Formula & Symmetry & Theory & Result \\
\hline
Ir2Nb2Pr & I4/mmm & DFT-r2SCAN & density ρ 11.23 g/cc; energy relative to competing phases -42 meV per atom; D(EF) 0.60 per eV per atom \\
In3SnO6 & R-3 & DFT-HSE06 & density ρ 6.90 g/cc; energy relative to competing phases 124 meV per atom \\
Ca7Pt24GeO48 & Cmm2 & DFT-HSE06 & density ρ 10.28 g/cc; energy relative to competing phases 35 meV per atom \\
InZr3C2 MAX phase & - & DFT-r2SCAN & density ρ 6.86 g/cc; energy relative to competing phases -14 meV per atom; cohesive energy of the solid 6.69 eV atom⁻¹; D(EF) 0.25 per eV per atom \\